DFT results

Calculations on Ti3Ru4Al (space group I4/mmm) with SOGGA yield an electronic DOS in a window of about ±0.2 eV centered on the Fermi energy of 0.407 states/eV per atom. With r²SCAN, we obtain for the C1 In2 Ni6 (111) surface (space group Fm-3m, #225) (film thickness 13.0 Å) an electronic DOS in a window of about ±0.2 eV centered on the Fermi energy of 0.570 states/eV per atom. Calculations on the Ba1 Ge2 Ni1 (11-20) surface (space group R-3m, #166) (film thickness 6.1 Å) with HSE yield an electronic DOS in a window of about ±0.2 eV centered on the Fermi energy of 0.479 states/eV per atom. With SCAN+rVV10, we obtain for a (10-11)-cut slab of Mg1 P1 Sn1 (roughly 8 angstroms thick, using the ordered phase's crystallographic axes) an electronic DOS in a window of about ±0.2 eV centered on the Fermi energy of 0.454 states/eV per atom. With PBEsol+SOC, we obtain for the Al1 Ce1 Cu1 (10-10) surface (space group P-62m, #189) (film thickness 5.9 Å) an electronic DOS in a window of about ±0.2 eV centered on the Fermi energy of 3.118 states/eV per atom, a largest local magnetic moment (spin contribution) of 0.873 μB and a magnitude of the largest atomic orbital magnetic moment of 0.928 μB. With DFT-LDA, we obtain for Co4 Pd1 Sc5 (space group P4/mmm, #123) an electronic DOS in a window of about ±0.2 eV centered on the Fermi energy of 0.636 states/eV per atom. Calculations on the B1 Co2 Ni1 (100) surface (space group I-4, #82) (film thickness 8.4 Å) with HISS yield an electronic DOS in a window of about ±0.2 eV centered on the Fermi energy of 0.166 states/eV per atom, a spin polarization around the Fermi energy of 30.94 % and a largest local magnetic moment (spin contribution) of 2.161 μB. With GGA-PBEsol, we obtain for a (010) film of Sr2Ag2Ge (about 12 Å thick (on the ordered crystal's own axes), with Zn for the outermost Ag) an electronic DOS in a window of about ±0.2 eV centered on the Fermi energy of 0.445 states/eV per atom. Calculations on a (001)-cut slab of Ge1 Mg1 Ta1 (thickness ≈ 14 Å, indices referred to the ordered cell, Cd substituted for the outermost Mg) with HSE yield an electronic DOS in a window of about ±0.2 eV centered on the Fermi energy of 0.442 states/eV per atom. Calculations on a (110)-cut slab of Cu1 Ru1 Zn2 (~8 Å thick) with r²SCAN yield an electronic DOS in a window of about ±0.2 eV centered on the Fermi energy of 0.479 states/eV per atom. With r²SCAN, we obtain for the (11-20) surface of MgHf2Ni4Al (space group P-3m1) (10.3 Å film) an electronic DOS in a window of about ±0.2 eV centered on the Fermi energy of 0.647 states/eV per atom. With HSE, we obtain for the Co3 Ga2 Mn1 (010) surface (space group Cmmm, #65) (film thickness 5.9 Å) (remark: doubtful: the cells may be in different spin or electronic states, so their differences needn't come from the stated change) an electronic DOS in a window of about ±0.2 eV centered on the Fermi energy of 0.214 states/eV per atom and a spin polarization around the Fermi energy of 11.78 %. With DFT-LDA, we obtain for the Ca3 In1 O1 (11-20) surface (space group P63/mmc, #194) (film thickness 13.7 Å) an electronic DOS in a window of about ±0.2 eV centered on the Fermi energy of 0.661 states/eV per atom. With WC, we obtain for the Mn1 Mo1 V2 (110) surface (space group F-43m, #216) (film thickness 6.2 Å) an electronic DOS in a window of about ±0.2 eV centered on the Fermi energy of 1.243 states/eV per atom. With mBEEF, we obtain for the Ir2 Si1 (311) surface (space group Fm-3m, #225) (film thickness 11.8 Å) an electronic DOS in a window of about ±0.2 eV centered on the Fermi energy of 0.850 states/eV per atom. Calculations on the (11-20) surface of Co2AuCu3Sn6 (space group P312) (7.0 Å film) with r²SCAN yield an electronic DOS in a window of about ±0.2 eV centered on the Fermi energy of 0.447 states/eV per atom. Calculations on the As1 Hf2 P1 (11-20) surface (space group P63/mmc, #194) (film thickness 3.7 Å) with DFT-LDA yield an electronic DOS in a window of about ±0.2 eV centered on the Fermi energy of 0.491 states/eV per atom. With GGA-PBEsol, we obtain for the (110) surface of MnRuNiAl (space group F-43m) (4.1 Å film) an electronic DOS in a window of about ±0.2 eV centered on the Fermi energy of 0.899 states/eV per atom, a spin polarization around the Fermi energy of 38.87 % and a largest local magnetic moment (spin contribution) of 3.055 μB. With r²SCAN, we obtain for the Ag4 In1 Sc5 (110) surface (space group P4/mmm, #123) (film thickness 4.8 Å) an electronic DOS in a window of about ±0.2 eV centered on the Fermi energy of 1.077 states/eV per atom. With vdW-DF2, we obtain for the Ir5 Mg1 W4 (110) surface (space group P4/mmm, #123) (film thickness 7.9 Å) an electronic DOS in a window of about ±0.2 eV centered on the Fermi energy of 0.913 states/eV per atom. With r2SCAN+SOC, we obtain for the Cl4 Cs2 I2 Nb1 (100) surface (space group I4/mmm, #139) (film thickness 11.6 Å) an electronic DOS in a window of about ±0.2 eV centered on the Fermi energy of 1.050 states/eV per atom. Calculations on the (100) surface of SrCu2AsSb (space group P4/nmm) (4.4 Å film) with r2SCAN+SOC yield an electronic DOS in a window of about ±0.2 eV centered on the Fermi energy of 0.434 states/eV per atom. With r2SCAN+D3(BJ), we obtain for a sheet of Pd5SnTe2 (space group I4/mmm) (1 layer) an electronic DOS in a window of about ±0.2 eV centered on the Fermi energy of 0.403 states/eV per atom. With r²SCAN, we obtain for Al1 Ni1 Sc2 (space group P4/mmm, #123) an electronic DOS in a window of about ±0.2 eV centered on the Fermi energy of 0.556 states/eV per atom and an average Fermi velocity of 3.974 10⁵ m/s.